Simulation summary

Be2B2O5 (Cmc21), temperature: 300; DFT-r2SCAN; c-axis lattice thermal conductivity at 300 K from the Boltzmann transport equation with r2SCAN 87.87 W/m·K
ScSnSbO6 (P42nm), temperature: 300; DFT-r2SCAN; c-axis lattice thermal conductivity at 300 K from the Boltzmann transport equation with r2SCAN 29.06 W/m·K; increase in κ_L from natural abundance to isotopically pure at 300 K in r2SCAN 2.5 %
MgBe2P2 (P-3m1), temperature: 300; DFT-r2SCAN; c-axis lattice thermal conductivity at 300 K from the Boltzmann transport equation with r2SCAN 11.04 W/m·K
CsMgAlF6 (Imma), temperature: 300; DFT-r2SCAN; c-axis lattice thermal conductivity at 300 K from the Boltzmann transport equation with r2SCAN 1.92 W/m·K
TlHg3Cd3SnSb3Se12 (R3), temperature: 300; r2SCAN+rVV10; c-axis lattice thermal conductivity at 300 K from the Boltzmann transport equation with r2SCAN 0.36 W/m·K
YPtSbO6 (P312), temperature: 300; DFT-r2SCAN; c-axis lattice thermal conductivity at 300 K from the Boltzmann transport equation with r2SCAN 9.71 W/m·K
Cu4CdZnO8 (I-4), temperature: 300; DFT-r2SCAN; c-axis lattice thermal conductivity at 300 K from the Boltzmann transport equation with r2SCAN 3.53 W/m·K
PbSn2GeTe4 (Cm), temperature: 300; r2SCAN+rVV10; c-axis lattice thermal conductivity at 300 K from the Boltzmann transport equation with r2SCAN 1.00 W/m·K